DFT results

amorphous In-Ga-Zn oxide (In:Ga:Zn = 2:1:1), In atom (bonded to 5 O; 2.85 Å from the defect) at interstitial H (charge +1; as a hydroxyl; nearest metals Ga at 2.3 Å, In at 2.6 Å, In at 2.8 Å, Ga at 3.1 Å and In at 3.2 Å) by HSE06 on r2SCAN geometries (remark: such values missed their lab check, which had only other elements; a learned potential made the glass; includes a lasting rearrangement of the glass) -> quadrupole coupling C_Q of ¹¹⁵In 304 MHz
InGaZnO4 (amorphous, low density, 5.24 g/cm³), In atom (with a share of the trapped electrons; neighbours O at 2.14, 2.14, 2.14 and 2.61 Å; nearest metal In at 2.86 Å; 1.62 Å from the defect) at an O vacancy with one H 2.6 Å away (charge -1; as H on metal; the missing O was bonded to 2 In and 2 Zn; the metals nearest to the vacant site are In at 1.6 Å, In at 2.0 Å, Zn at 2.2 Å, Zn at 2.3 Å and Ga at 3.4 Å) by HSE06 on r2SCAN geometries (remark: such values missed their lab check, which had only other elements; a learned potential made the glass; metals trap two of the electrons, and in HSE06 such forms are almost never as stable as charge +1) -> quadrupole coupling C_Q of ¹¹⁵In -360 MHz, field-gradient asymmetry η 0.38
a-In-Zn-O (cation ratio In:Zn = 2:1), In atom (with a share of the trapped electrons; neighbours O at 2.15, 2.23, 2.25 and 2.37 Å; nearest metal In at 3.02 Å; 3.83 Å from the defect) at interstitial H (charge -1; as a hydroxyl; nearest metals In at 2.6 Å, In at 2.8 Å, In at 2.8 Å, In at 2.8 Å and In at 3.2 Å) by HSE06 on r2SCAN geometries (remark: such values missed their lab check, which had only other elements; a learned potential made the glass; it may ionize in a larger cell; metals trap two of the electrons, and in HSE06 such forms are almost never as stable as charge +1; includes a lasting rearrangement of the glass) -> quadrupole coupling C_Q of ¹¹⁵In -177 MHz, field-gradient asymmetry η 0.66
a-In-Zn-O (cation ratio In:Zn = 1:5), In atom (with a share of the trapped electrons; neighbours O at 2.17, 2.17, 2.22 and 2.32 Å; nearest metal Zn at 2.74 Å; 2.77 Å from the defect) at interstitial H (charge -1; as a hydroxyl; nearest metals Zn at 2.4 Å, Zn at 2.5 Å, Zn at 2.7 Å, Zn at 2.8 Å and In at 2.8 Å) by HSE06 on r2SCAN geometries (remark: such values missed their lab check, which had only other elements; a learned potential made the glass; it may ionize in a larger cell; metals trap two of the electrons, and in HSE06 such forms are almost never as stable as charge +1; includes a lasting rearrangement of the glass) -> quadrupole coupling C_Q of ¹¹⁵In 153 MHz, field-gradient asymmetry η 0.74
amorphous In2O3, In atom (bonded to 5 O; to 6 O without the defect; 3.22 Å from the defect) at interstitial H (charge -1; as a hydroxyl; nearest metals In at 2.5 Å, In at 2.6 Å, In at 2.7 Å, In at 2.8 Å and In at 2.9 Å) by DFT (r2SCAN) (remark: such values missed their lab check, which had only other elements; a learned potential made the glass; it may ionize in a larger cell; metals trap two of the electrons, and in HSE06 such forms are almost never as stable as charge +1; includes a lasting rearrangement of the glass) -> quadrupole coupling C_Q of ¹¹⁵In 219 MHz, field-gradient asymmetry η 0.40
amorphous In-Ga-Zn oxide (In:Ga:Zn = 1:3:6), In atom (bonded to 5 O; 3.23 Å from the defect) at interstitial H (charge -1; as H on metal; nearest metals Zn at 1.6 Å, Zn at 1.8 Å, Ga at 2.5 Å, Zn at 3.1 Å and In at 3.2 Å) by HSE06 on r2SCAN geometries (remark: such values missed their lab check, which had only other elements; a learned potential made the glass; usually not the lowest form at this charge) -> quadrupole coupling C_Q of ¹¹⁵In 227 MHz
a-In-Zn-O (cation ratio In:Zn = 1:2), In atom (bonded to 5 O; to 6 O without the defect; 2.48 Å from the defect) at an O vacancy holding one H (charge -1; as H on metal; the missing O was bonded to 2 In and 2 Zn; nearest metals Zn at 1.9 Å, In at 2.1 Å, Zn at 2.4 Å, In at 2.5 Å and Zn at 2.9 Å) by HSE06 on r2SCAN geometries (remark: such values missed their lab check, which had only other elements; a learned potential made the glass; it may ionize in a larger cell; metals trap two of the electrons, and in HSE06 such forms are almost never as stable as charge +1; includes a lasting rearrangement of the glass) -> quadrupole coupling C_Q of ¹¹⁵In 280 MHz
amorphous In-Ga-Zn oxide (In:Ga:Zn = 3:2:1), In atom (bonded to 6 O; 3.69 Å from the defect) at an O vacancy holding one H (charge +1; as H on metal; the missing O was bonded to 1 In, 2 Ga and 1 Zn; nearest metals Ga at 1.9 Å, In at 2.4 Å, Zn at 2.5 Å, Ga at 2.6 Å and Ga at 3.5 Å) by HSE06 on r2SCAN geometries (remark: such values missed their lab check, which had only other elements; a learned potential made the glass) -> quadrupole coupling C_Q of ¹¹⁵In -107 MHz
amorphous oxide with a metal composition of In:Ga:Zn = 4:1:1, In atom (bonded to 5 O at 2.02 to 2.23 Å), defect-free quenched configuration #6 by DFT (r2SCAN) (remark: such values missed their lab check, which had only other elements; a learned potential made the glass; the sign means little, as η is near 1) -> quadrupole coupling C_Q of ¹¹⁵In -164 MHz, field-gradient asymmetry η 0.92
a-In-Ga-O (cation ratio In:Ga = 1:1), In atom (bonded to 5 O; 3.96 Å from the defect) at an O vacancy (charge 0; the missing O was bonded to 3 Ga; nearest metals Ga at 1.5 Å, Ga at 1.6 Å, Ga at 2.4 Å, In at 3.4 Å and Ga at 3.4 Å) by HSE06 on r2SCAN geometries (remark: such values missed their lab check, which had only other elements; a learned potential made the glass; the sign means little, as η is near 1) -> quadrupole coupling C_Q of ¹¹⁵In 203 MHz
a-In-Ga-O (cation ratio In:Ga = 3:1), In atom (bonded to 6 O; 2.82 Å from the defect) at interstitial H (charge +1; as a hydroxyl; nearest metals In at 2.4 Å, In at 2.6 Å, In at 2.6 Å, In at 2.8 Å and In at 2.9 Å) by DFT (r2SCAN) (remark: such values missed their lab check, which had only other elements; a learned potential made the glass) -> quadrupole coupling C_Q of ¹¹⁵In -196 MHz, field-gradient asymmetry η 0.50
amorphous oxide with a metal composition of In:Ga:Zn = 3:1:1, In atom (bonded to 5 O; 3.82 Å from the defect) at an O vacancy (charge +2; the missing O was bonded to 2 In and 2 Zn; nearest metals Zn at 2.1 Å, In at 2.2 Å, In at 2.4 Å, Zn at 3.1 Å and In at 3.8 Å) by LAK on r2SCAN geometries (remark: such values missed their lab check, which had only other elements; a learned potential made the glass) -> quadrupole coupling C_Q of ¹¹⁵In 252 MHz
amorphous In-Zn oxide (In:Zn = 1:1), In atom (bonded to 6 O at 2.03 to 2.64 Å), defect-free, quenched sample 6 by DFT (r2SCAN) (remark: such values missed their lab check, which had only other elements; a learned potential made the glass) -> quadrupole coupling C_Q of ¹¹⁵In -384 MHz, field-gradient asymmetry η 0.74
amorphous In-Ga-Zn oxide (In:Ga:Zn = 2:1:3), In atom (bonded to 6 O; 3.65 Å from the defect) at an O vacancy holding one H (charge +1; as H on metal; the missing O was bonded to 4 In; nearest metals In at 2.1 Å, In at 2.2 Å, In at 2.4 Å, In at 2.7 Å and Zn at 3.0 Å) by DFT (r2SCAN) (remark: such values missed their lab check, which had only other elements; a learned potential made the glass) -> quadrupole coupling C_Q of ¹¹⁵In 232 MHz, field-gradient asymmetry η 0.46
amorphous oxide with a metal composition of In:Ga:Zn = 10:1:1, In atom (bonded to 6 O; 2.37 Å from the defect) at interstitial H (charge -1; as a hydroxyl; nearest metals In at 2.4 Å, In at 2.5 Å, In at 2.7 Å, In at 2.9 Å and Ga at 3.2 Å) by DFT (r2SCAN) (remark: such values missed their lab check, which had only other elements; a learned potential made the glass; it may ionize in a larger cell; metals trap two of the electrons, and in HSE06 such forms are almost never as stable as charge +1; includes a lasting rearrangement of the glass) -> quadrupole coupling C_Q of ¹¹⁵In -116 MHz, field-gradient asymmetry η 0.47
a-In-Ga-O (cation ratio In:Ga = 1:5), In atom (bonded to 6 O; 3.68 Å from the defect) at an O vacancy holding one H (charge +1; as H on metal; the missing O was bonded to 3 Ga; nearest metals Ga at 1.7 Å, Ga at 2.1 Å, Ga at 2.2 Å, Ga at 3.4 Å and Ga at 3.6 Å) by DFT (r2SCAN) (remark: such values missed their lab check, which had only other elements; a learned potential made the glass; the structure isn't a minimum in HSE06) -> quadrupole coupling C_Q of ¹¹⁵In 92 MHz, field-gradient asymmetry η 0.72